DFT results

At the DFT (r2SCAN) level, bismuth zinc titanate (Bi2ZnTiO6) (space group I4mm) shows a calculated least direct gap of 2.96 eV and a calculated band gap with spin-orbit coupling of 1.71 eV.
According to r2SCAN+rVV10, Cs3Pr2SmSe6 (space group C2/m) (remark: 4f levels left out) has a calculated least direct gap of 2.42 eV.
According to hybrid DFT (HSE06), CaOsF6 (space group R-3) has a calculated least direct gap of 2.36 eV.
At the hybrid DFT (HSE06) level, Ba3ZnSi2 (space group P21/c) shows a calculated least direct gap of 0.92 eV and a calculated band gap with spin-orbit coupling of 0.80 eV.
According to hybrid DFT (HSE06), C2H9CoNO7P2 (space group P-1) has a calculated least direct gap of 4.98 eV.
At the hybrid DFT (HSE06) level, Sr2U3S8 (space group C2/m) shows a calculated least direct gap of 2.08 eV.
According to hybrid DFT (HSE06), Mg2ScNbO6 (space group R3) has a calculated least direct gap of 5.54 eV and a calculated band gap with spin-orbit coupling of 5.35 eV.
At the r2SCAN+rVV10 level, CsGdSeS (space group P63mc) shows a calculated least direct gap of 2.30 eV.
At the r2SCAN+rVV10 level, Na2AgCdCl5 (space group Cmc21) shows a calculated least direct gap of 3.21 eV.
At the GW (G0W0@r2SCAN) level, CaZrN2 (space group R-3m) shows a calculated least direct gap of 2.18 eV, a quasiparticle weight at valence top of 0.75, a quasiparticle weight at conduction bottom of 0.80, a calculated band gap with spin-orbit coupling of 1.47 eV and a calculated least direct gap with spin-orbit coupling of 2.16 eV.
According to hybrid DFT (HSE06), Co(SO4)2 (space group P1) has a calculated least direct gap of 1.13 eV.
At the hybrid DFT (HSE06) level, CsPuBr5 (space group P-1) shows a calculated least direct gap of 1.97 eV.
At the hybrid DFT (HSE06) level, Ca3CeNp2P6 (space group C2/m) shows a calculated least direct gap of 1.09 eV.
At the hybrid DFT (HSE06) level, RbNa2PmI6 (space group R3) (remark: 4f levels left out) shows a calculated least direct gap of 4.40 eV, a calculated band gap with spin-orbit coupling of 4.01 eV and a calculated least direct gap with spin-orbit coupling of 4.07 eV.
According to hybrid DFT (HSE06), NaInGe2Cl8 (space group P-1) has a calculated least direct gap of 3.79 eV and a calculated band gap with spin-orbit coupling of 3.75 eV.
According to r2SCAN+U, FeIn2PuO8 (space group Cmmm) has a calculated least direct gap of 1.12 eV and a calculated band gap with spin-orbit coupling of 1.07 eV.